{"formula": "amorphous indium gallium zinc oxide with an atomic ratio of In:Ga:Zn = 3:1:1", "case": "O atom (bonded to 3 In and 1 Zn at 1.97 to 2.21 Å), pristine, quenched model 7", "xc": "HSE06 on r²SCAN geometries", "remark": "such values missed their lab check; a learned potential made the glass", "¹⁷O quadrupole coupling constant (C_Q) [MHz]": 2.80}
{"formula": "monoclinic HfO2", "sg": "P21/c", "case": "Nb on Hf's site next to a vacancy of O, charge 0, spin 1/2, on the O site with 4 Hf at a mean 2.20 Å, about C1 symmetry, nucleus: Hf with 6 O at 2.06 to 2.19 Å, 3.35 Å from the atom with the most spin", "xc": "HSE06", "remark": "hardly checked against measurements for such a metal; the isotropic part lacks core polarization", "isotropic hyperfine coupling constant of ¹⁷⁷Hf [MHz]": -22.3, "dipolar ¹⁷⁷Hf hyperfine coupling constant T (A∥ = a_iso + 2T) [MHz]": -1.51}
{"formula": "alpha-quartz SiO2", "sg": "P3221", "case": "C on O's site next to Sn on Si's site, in its lowest form at each charge", "xc": "r2SCAN", "remark": "the supercell may bias an open shell's anisotropy; not checked against measurements", "∂E^f/∂ε_biax, (001) plane, tensile ε > 0, q = -1, E_F = VBM [meV/%]": -107, "strain derivative of the defect formation energy for uniaxial stress along [100] (tensile strain positive), charge state -1, E_F at the VBM, minimum over defect orientations [meV/%]": -83, "upper limit over orientations of the formation energy vs. tensile strain slope, uniaxial stress along [100], charge -1, Fermi energy at the valence band edge [meV/%]": -11}
{"formula": "surface reaction NH3_ads → NH2_ads + H_ads on Ir(111) with 1.9 × 10¹⁴ cm⁻² of preadsorbed CH2CHCH2", "case": "A = 1.03 nm²", "xc": "harmonic transition-state theory on RPBE//rev-vdW-DF2", "remark": "any barrier to entering the layer is left out", "log10(s_r) at 300 °C, with s_r the reactive sticking coefficient without blocking by the layer": -9.4}
{"formula": "AlIr", "sg": "Pm-3m, #221", "case": "randomly distributed substitutional Mg on Al sites, mean over directions with stationary atoms, defect-to-lattice-site ratio 25.0:100, or 50% of the aluminum positions", "xc": "LDA + Kubo-Greenwood on PBEsol geometries", "remark": "the extrapolation to zero broadening is over 20% unsure; unreliable and perhaps mostly an artifact, as the method gives even the perfect crystal a sizable resistivity; spin-orbit coupling, which is left out, would probably raise it", "ρ_0 [uOhm cm]": 5.7, "specific residual resistivity of the defects ρ_0/c [μΩ cm per % of sites]": 0.23}
{"formula": "gas-phase dissociative electron attachment e⁻ + CoCp(CO)(OH2) → Co(CO)(OH2)⁻ + Cp", "xc": "PBE0-D3(BJ)//ωB97X-D3(BJ)", "remark": "not checked against measurements; a ground state's spin is unsure", "E_th (thermochemical, 0 K) [eV]": 2.62}
{"formula": "ordered Mg0.75Cd0.25Te", "sg": "P-43m, #215", "case": "Pt_i, ordered alloy, chemical potentials referenced to the elemental phases", "xc": "HSE06", "remark": "a lower state may be missing; a hybrid suits this metal reservoir poorly; not checked against measurements", "defect formation energy with E_F halfway between the VBM and CBM [eV]": 0.87, "most stable charge state with the Fermi level at midgap [e]": 0.00, "defect formation energy at the valence band maximum (q = +2) [eV]": 0.18, "defect formation energy at the valence band maximum (q = +1) [eV]": 0.23, "defect formation energy at the valence band maximum (q = 0) [eV]": 0.87}
{"formula": "*AlH(CH3)2 decomposition to *AlH(CH3) + *CH3 over the Al-terminated (110) facet of Al3Ta already covered by 17.9 Ta adatoms per nm²", "case": "A = 1.4 nm²", "xc": "r²SCAN+rVV10//rev-vdW-DF2", "remark": "the same calculation in rev-vdW-DF2 missed its lab check on clean surfaces' barriers; it may split as it lands; the barrier may be too high, as the path starts above the reactants' lowest state; further bonds break past the saddle", "activation barrier relative to the adsorbed reactant [eV]": 0.31}
{"formula": "product complex of the gas-phase abstraction Rh(Me-amd)(CO)2 + O → Rh(CH3NC(CH2)NCH3)(CO)2 + OH", "case": "triplet; Me-amd: N,N'-dimethylacetamidinate", "xc": "PBE0-D3(BJ)//ωB97X-D3(BJ)", "remark": "not checked against measurements", "enthalpy relative to the separated reactants at 298 K [kJ mol⁻¹]": -126.3}
{"formula": "θ-Al2O3", "sg": "C2/m, #12", "case": "(F_O + Ga_Al) complex, charge 0, spin 1/2, on the Al site with 4 O at a mean 1.77 Å and the O site with 3 Al at a mean 1.83 Å, about Cs symmetry, nucleus: F with 2 Al at 1.85 Å, part of the defect, 2.21 Å from the atom with the most spin", "xc": "PBEsol on HSE06 geometries", "remark": "this charge is never the stable one; in a test radical the isotropic part was over 25% off the all-electron value", "isotropic part of the fluorine-19 hyperfine coupling [MHz]": 1361, "anisotropic ¹⁹F hyperfine constant b (A∥ = a + 2b) [MHz]": 102}
{"formula": "gaseous Pt(NH2)3F3", "xc": "PBE0-D3(BJ)//ωB97X-D3(BJ)", "remark": "spin-contaminated", "E(triplet) − E(singlet) [kJ mol⁻¹]": 17.1}
{"formula": "amorphous gallium zinc oxide with an atomic Ga:Zn ratio of 5:1", "case": "Ga atom (neighbours O at 1.84, 1.84 and 1.86 Å; nearest metal Ga at 2.70 Å; 1.93 Å from the defect) with the most spin in its sphere at an O vacancy holding one H (charge 0; as H on metal; the missing O was bonded to 3 Ga and 1 Zn; nearest metals Ga at 1.6 Å, Ga at 1.9 Å, Ga at 2.0 Å, Zn at 2.6 Å and Ga at 3.5 Å)", "xc": "r2SCAN", "remark": "not checked against measurements; a learned potential made the glass; this method's Ga and In couplings were 30 to 70% too small in two measured radicals; the isotropic part lacks core polarization; this form is never the stable one in HSE06", "isotropic ⁶⁹Ga hyperfine interaction A_iso [MHz]": 2061, "⁶⁹Ga principal hyperfine coupling (smallest in magnitude) [MHz]": 1984, "⁶⁹Ga hyperfine principal value (intermediate in magnitude) [MHz]": 1988, "largest-magnitude principal value of the ⁶⁹Ga hyperfine tensor [MHz]": 2210}